{"formula": "bare Ir(111)", "case": "surface Ir atom (bonded to 9 Ir, and to Cl and Si of the adsorbate; 0.1 Å above the adsorbate-free surface's top heavy atom) beside reacted Si2Cl6 (split into Cl2Si (on Ir), Cl3Si (on Ir) and Cl (on Ir)), coverage 0.98 per nm²", "xc": "r2SCAN on r2SCAN+rVV10 geometries", "remark": "other products may be lower", "Bader charge of Ir (ground state) [e]": 0.04, "Bader charge of Ir (with the core hole, counting its charge) [e]": -0.11}